According to ωB97M-V//ωB97X-D3(BJ), the gas-phase ligand exchange Ru(CH3)Cp(CO)2 + AlH3 → RuH(CH3)(CO)2 + AlH2Cp has a Eckart tunneling factor at the highest transition state (100 °C) of 1, a Eckart tunneling factor at the highest transition state (200 °C) of 1, a Eckart tunneling factor at the highest transition state (300 °C) of 1 and a Eckart tunneling factor at the highest transition state (400 °C) of 1.
According to HSE06 hybrid DFT, L21 GaTaNi2 (geometry optimized at the r²SCAN level) (remark: the lattice has imaginary phonons at 295 K in one or more functionals) has a mean Fermi velocity of 5.87 ×10⁵ m/s.
At the r2SCAN+rVV10 on rescaled r2SCAN geometries level, Cl at a vacancy trap on the Sc sublattice of AlSc [Pm-3m] (1 Al and 4 Sc around Cl, a single Al shifted from its regular site to one normally occupied by Sc, counting the energy to form the vacancy, Cl2 gas as the Cl source, removed Sc placed in a pure Sc reservoir) (remark: not checked against measurements) shows a solution energy (without zero-point energy) of 0.91 eV and a solution energy (with zero-point energy from r2SCAN) of 0.94 eV.
According to r2SCAN+rVV10, a free-standing (111) film of 5 cation layers cut from monoclinic (P21/c) HfO2 (with 4 × (O added as a peroxide) on each face per 49 Å² cell) (remark: not checked against measurements) has a change from the bulk in the spacing between cation layers 1 and 2 (counted from the surface, mean of both faces) of 1.0 % and a change from the bulk in the spacing between cation layers 2 and 3 (counted from the surface, mean of both faces) of 0.4 %.
According to RPBE//rev-vdW-DF2, Ta(HCl)N/ε-TaN(10-11) (N-terminated surface) (remark: the same calculation in rev-vdW-DF2 missed its lab check; some starts fell apart, so it may be short-lived) has a formation energy (against Ta(s), HCl(g), NH3(g) and H2(g)) of -0.17 eV.
According to PBE0-D3(BJ)//ωB97X-D3(BJ), the gas-phase dissociation FeCp(SiH3)(CO) → Fe(SiH3)(CO) + Cp (remark: not checked against measurements) has a bond dissociation energy at 0 K of 3.05 eV.
According to r2SCAN ΔSCF on r2SCAN+rVV10 geometries, an N atom (in a molecule with no bond to the surface; bonded to 2 C and Si; accepting an H bond from O) of intact adsorbed SiMe3(NMe2) on α-cristobalite SiO2(101) with 4.9 single silanols per nm² (coverage 0.61 per nm²) (remark: its lab check passed, but had no case like this) has a core-level N 1s binding energy (from the vacuum level of the adsorbate-free surface, calibrated to one measured line) of 404.36 eV.
At the ωB97M-V without VV10//ωB97X-D3(BJ) level, gaseous Mo(CO)4(SMe2) (name: tetracarbonyl(dimethyl sulfide)molybdenum) (remark: not checked against measurements) shows a mean static electronic polarizability of 23.3 Å³.
According to r2SCAN-D4//ωB97X-D3(BJ), the gas-phase ion-pair formation e⁻ + 1,3-C4F6 → C2F3⁺ + C2F3⁻ + e⁻ (parent molecule: hexafluoro-1,3-butadiene) (remark: not checked against measurements; a ground state's spin is unsure) has a thermochemical threshold energy at 0 K of 12.76 eV.
According to r2SCAN meta-GGA, an O atom (bonded to 1 In, 1 Ga and 1 Zn; to 2 In and 1 Ga without the defect; 2.49 Å from the defect) at interstitial H (charge -1; as H on metal; nearest metals In at 1.8 Å, In at 1.8 Å, Ga at 2.7 Å, Ga at 3.1 Å and In at 3.2 Å) in amorphous InGaZnO4 (a-InGaZnO4) (remark: such values missed their lab check; a learned potential made the glass; usually not the lowest form at this charge) has a quadrupole coupling C_Q of ¹⁷O of 4.45 MHz and a field-gradient asymmetry η of 0.73.
At the transition-state theory on rev-vdW-DF2//r2SCAN+rVV10 level, the reaction Ru(dmbd)(CO)3 → Ru(dmbd)(CO)2* + CO* (Ru(dmbd)(CO)3 = tricarbonyl(2,3-dimethylbutadiene)ruthenium) at a full inhibitor layer of acetic acid (bound by AcOH → C2H3O2* + ½ H2; 7.6 per nm²) on bare Ru(0001) (1.57 nm² cell, gas at 10 Pa) (remark: not checked against measurements; a surface atom is drawn up, over an unknown barrier; from a constrained structure, not a true saddle; other bonds change too; the final products' energy is unknown; the inhibitors move aside, over an unknown barrier; the top may be a constrained point on the way into the layer; with estimated vibrations) shows a log10 of the net rate per site in s⁻¹, ignoring competing reactions (150 °C) of -63.5, a log10 of the net rate per site in s⁻¹, ignoring competing reactions (250 °C) of -51.9 and a log10 of the net rate per site in s⁻¹, ignoring competing reactions (350 °C) of -44.0.
According to optB88-vdW//rev-vdW-DF2, MoCl4* + H* → MoCl3* + HCl* on Mo(110) predosed to 10.7 H per nm² (cell cross-section 1.12 nm^2) (remark: the same calculation in rev-vdW-DF2 missed its lab check on clean surfaces' barriers; it may split as it lands; the barrier may be too high, as the path starts above the reactants' lowest state; only an estimate, as no saddle converged) has an activation barrier from the separately adsorbed reactants of 2.64 eV.